Compound & Symmetry & Case & Functional & Remark & Result & measured \\
\hline
zinc-blende GaAs & F-43m & neutral Ga interstitial, 32-atom cell & PBE & - & largest atomic shift in the host crystal 0.122 Å & - \\
Ge$_3$Si & P3m1 & substitutional B on the Si site (site 1 of 2), substituted fraction x = 1/8 & PBE & - & calculated energy gap between occupied and unoccupied states 0.000 eV & - \\
Ga$_3$AlAs$_4$ & Cm & (010) surface plane, 4.1 Å thick layer & PET-MAD-S 1.6 (machine-learned potential) & - & specific surface energy 0.59 J m-2 & - \\
AlInO3 & R3c & W substituting for In, 1 in 8 & PBEsol & - & M$_{tot}$ per cell 2.926 μB & - \\
rock-salt LiCl & - & (001) surface plane, 7.7 Å thick layer & HSE06 & - & calculated E$_{gap}$ 6.94 eV & bulk LiCl (rock-salt, Fm-3m): band gap 9.5 eV (approximate) \\
SnCuO2 & P4mm & neutral Cu-on-Sn antisite, 32-atom cell, from the pure elements & PET-OMAD-S (machine-learned potential) & doubtful: it includes the strain energy of another functional's geometry & formation enthalpy 1.88 eV & - \\
Ga$_3$AlN$_4$ & Cm & (010) surface plane, 6.3 Å thick layer & PBE & doubtful: it includes the strain energy of another functional's geometry & specific surface energy 1.87 J m-2 & - \\
CdHgZn$_3$S$_5$ & R3m & (11$\bar{2}$0) surface plane, 5.9 Å thick layer & PBEsol & - & ionization potential (IP) 5.90 eV & - \\
W2GeSi3 & P2/m & Sb substituting for Ge, 1 in 4 & PBEsol & - & N(E) within ~0.4 eV of E$_F$ 0.191 states/eV per atom & - \\
Cu & - & (111)-oriented slab, thickness ≈ 10 Å & r2SCAN & - & N(E) within ~0.2 eV of E$_F$ 0.299 states/eV per atom & - \\
Mg2GeSiN4 & Pc & Al substituting for Si, 1 in 4 & PBE & doubtful: the moment doesn't fit the electron count, so bands are partly filled on this k-mesh & M$_{tot}$ per cell 0.871 μB; maximum site-projected spin moment 0.090 μB & - \\
LaB6 & Pm-3m & neutral La interstitial, 28-atom cell & PBE & - & largest atomic shift in the host crystal 1.185 Å & - \\